Computed values

According to HSE06-D3(BJ)//r2SCAN+rVV10 with a ωB97M-V cluster correction, the etch step (*Si)(*SiH)Si(OH)2 + H2O(g) + NH3(g) → (*Si)Si(OH)3 + *SiH2 + NH3(g) (H2O breaking the Si-Si chain bond, with NH3 as the proton's relay; once the site has reacted with 1 H2O) on Si(110):H (1 H per top Si) (1.25 nm² supercell) (remark: r2SCAN+rVV10 missed its lab check on barriers; a higher saddle may lie on the way; other bonds change too; the saddle covers only a later part of the step; the saddle covers only part of the step) has an energy barrier for the reverse reaction, starting from an intermediate of 1.68 eV.
According to rev-vdW-DF2//r2SCAN+rVV10, the etch step *HfF4 + *O + HF(g) + HF(g) → *HfF4-F + *O-H + HF(g) (HF splitting its H-F bond over HfF4 and O, with a second HF as the proton's relay) on fluorinated m-HfO2(-111), F areal density 18.3 × 10¹⁴ cm⁻² (initial Hf site coordination: 3 O at 1.96/1.98/2.22 Å + 4 F at 2.01/2.05/2.14/2.34 Å, A_cell = 1.31 nm²) (remark: not checked against measurements; the product is barely a minimum; the surface is metastable, as it has a lower form) has a reverse barrier height referenced to the adsorbed products of 0.00 eV.